Calculated properties

| compound | symmetry | functional | result |
|---|---|---|---|
| hexagonal CrTiAs | P6̄2m | r²SCAN | bulk modulus B_0 118 GPa |
| monoclinic Al₂Fe₈Ge | C2/m | r²SCAN | bulk modulus B_0 147 GPa |
| Sr2ZnAl7 | P4mm | r²SCAN | ΔH_f -0.29 eV atom⁻¹ |
| orthorhombic Pt₅Cr | Cmmm | r2SCAN+rVV10 | density 19.21 g/cm3; signed distance to the hull of all other phases (positive above) -3 meV atom⁻¹; cohesive energy 5.96 eV atom⁻¹; electronic density of states at the Fermi level N(E_F) 1.20 per eV per atom |
| (H3O)2TiF6 | P41212 | HSE | computed E_gap 7.12 eV |
| BaSnF6 | R-3 | HSE | computed E_gap 7.57 eV |
| Ni7Pt | Fm-3m | r²SCAN | computed E_gap 0.00 eV |
| monoclinic CuBiO₂ | P2₁/m | HSE06+D3 | magnetic moment 0.00 μB per atom |
| cubic Al₃Nb₃C | Fd3̄m | r²SCAN | magnetic moment 0.00 μB per atom |
| cubic Al₂Ti₃O | P4₁32 | r²SCAN | magnetic moment 0.00 μB per atom |
| SrMnSbF | P4/nmm | r²SCAN | maximum magnetic moment on an individual atom 4.12 μB; μ_0M 0.00 T; energetic preference for ferromagnetism over the lowest-lying alternative ordering -347 meV per magnetic atom |
| orthorhombic SnHfO₄ | Cmmm | HSE06 with spin-orbit coupling, on the junction's k-mesh | computed band gap of the junction material with spin-orbit coupling 4.12 eV |